Crystal & Symmetry & Theory & Remark & Energy of mixing from Al3InSb4 and Al3InAs4 in the P-43m structure [meV/atom] \\
\hline
ordered Al0.75In0.25Sb0.5As0.5 & Cmm2 & GGA-PBEsol & doubtful: it includes the strain energy of another functional's geometry & 29.69 \\